r2SCAN+rVV10 predicts that a shorted capacitor of wurtzite Al0.67Sc0.33N (0001) between Ti-ended TiN(111) electrodes (8 cation planes thick, ordered alloy with zigzag chains of the rarer cation, rock-salt TiN strained to fit the film, abrupt single-domain model, polarized from bottom to top, with one N moved from the film's outermost layer into the electrode at the top interface, one per 55 Å², neutral cell, planes counted from the interface that the polarization points away from) (remark: not checked against measurements; the electrode is strained by up to 5.6%) has an average cation charge from Bader analysis in cation layer 7 of 2.21 e and an average cation charge from Bader analysis in cation layer 8 of 1.39 e. r2SCAN+rVV10 gives a shorted capacitor of polar (Pca21) Hf0.5Zr0.5O2 (001) between W(110) electrodes (8 cation planes thick, ordered alloy, bcc W strained to fit the film, abrupt single-domain model, polarization counted from cubic fluorite, with Hf in place of all the outermost cations at its top interface, polarized toward the top interface, planes counted from the interface that the polarization points away from) (remark: not checked against measurements) an average cation charge from Bader analysis in cation layer 7 of 2.66 e and an average cation charge from Bader analysis in cation layer 8 of 2.29 e.